1. MgRhP [Pnma]: DFT (r2SCAN) V$_{zz}$(P) 2.30 ×10²¹ V/m², (V$_{xx}$ − V$_{yy}$)/V$_{zz}$ at the P site 0.87
2. Y$_{3}$Ag$_{2}$Al [P4/mmm]: DFT (r2SCAN) formation energy per atom -0.37 eV per atom